{"compound": "Pt", "space_group": "R-3m", "method": "DFT (LDA)", "density of states within about 0.2 eV of the Fermi energy [states/eV per atom]": 1.815, "average Fermi velocity [10⁵ m/s]": 3.503}